compound & symmetry & functional & remark & near-Fermi-level density of states (DOS, window half-width ≈ 0.2 eV) [states/eV per atom] & mean Fermi speed [10⁵ m/s] \\
\hline
FeGaSn & F-43m & rSCAN & not the ground state; doubtful & 0.945 & 3.991 \\